First-principles data

| formula | space group | case | functional | remark | mean atomic volume [Å3/atom] |
|---|---|---|---|---|---|
| Ru3CuCo3 | R3m | - | r2SCAN | doubtful | 12 |
| Zr6IrBiSb | P-62c | - | r2SCAN | - | 22 |
| NbPd | P4/nmm | - | rev-vdW-DF2 | - | 17 |
| Nb8Re | I4/mmm | - | r2SCAN | - | 18 |
| Ca2Li2STeF2 | P4mm | - | r²SCAN+rVV10 | - | 18 |
| ordered MoGe0.75Sn0.25 | Amm2 | external pressure of 1 GPa | MACE-MPA-0 (machine-learned potential) | - | 19 |
| NiPdIn2 | Pmm2 | +1% biaxial strain parallel to (001) | r2SCAN | - | 16 |
| WTiMo2Te8 | Imm2 | uniaxial strain ε = -2.4% along [010] | rev-vdW-DF2 | - | 25 |
| YTeF | P6_3/mmc | uniaxial strain ε = +1.2% along [11-20] | SevenNet-0 (machine-learned potential) | - | 25 |
| silver tetracyanoborate (AgBC4N4) | P-43m | - | PBEsol+D3(BJ) | - | 18 |
| Ba2Ag2ZnO2S2 | I4/mmm | - | SevenNet-0+D3(BJ) (machine-learned potential) | - | 19 |
| LiMgCoPb | F-43m | - | MACE-MPA-0 (machine-learned potential) | - | 17 |